DFT results

hexagonal RbNiBr3 (rubidium nickel tribromide) (space group No. 194) | PBEsol (remark: not the ground state) | largest atomic spin magnetic moment 1.366 μ_B
tetragonal HgSe (mercuric selenide) (space group No. 136), Hg-site Ag, 1 in 16 | HSE06 (remark: doubtful) | M_tot per cell 0.250 μ_B | largest atomic spin magnetic moment 0.031 μ_B
dhcp iron(I) hydride (space group No. 194) | MACE-MPA-0 (machine-learned potential) | average volume per atom 7 Å³/atom
monoclinic PdBaO3 (space group No. 12), (010) surface plane, 11.3 Å film | HISS (remark: doubtful: it includes the strain energy of another functional's geometry) | E_surf 0.8 J/m²
Ti4IrCo (space group P4/mmm), (101) surface, 11.5 Å film | BLYP | work function φ 2.3 eV
WCo3 (space group Pmmn), (100) surface, 4.0 Å film | r²SCAN | E_surf 2.7 J/m²
Y2Cu4AlGe3 (space group P-4m2), Zn substituting for Al, 1 in 4 | HSE06 | ΔE_sub 0.4 eV
Cu7Al3 (space group C2/m), (100) surface, 6.4 Å film | HSE06 | calculated band-gap energy 0.0 eV
rhombohedral Ni6Pt (space group No. 166) | PET-OMat-S (machine-learned potential) | bulk modulus B_0 209 GPa
rhombohedral Sn4S7O (space group No. 160) | r²SCAN | Debye temperature Θ_D from the average sound velocity 318.6 K
monoclinic PtZr2Ge2 (space group No. 12) | r²SCAN | Debye temperature Θ_D from the average sound velocity 338.5 K
tetragonal Ni14MnAs (space group No. 123), neutral vacancy on the Ni sublattice (site 1 of 5), 32-atom cell, from the pure elements | PET-OMat-S (machine-learned potential) | E_f 1.4 eV
rhombohedral Al3Ga2As2Sb3 (space group No. 160), (11-20) surface plane, 4.2 Å film | r²SCAN | mean nearest-neighbour distance 2.502 Å | slab thickness d between the centres of the outermost atoms 2.882 Å | shortest nearest-neighbor distance 2.387 Å
D022 niobium trialuminide, (100) surface plane, 9.6 Å film | HSE06 | work function φ 4.4 eV
CaCu3Ir4O12 (space group Im-3), Ni substituting for Cu, 1 in 6 | r²SCAN | ΔE_sub -0.6 eV
MgLa2TiO6 (space group C2/m), neutral O interstitial, 30-atom cell | r²SCAN | calculated largest gap near E_F 3.663 eV | calculated gap between the highest occupied and lowest unoccupied levels 3.663 eV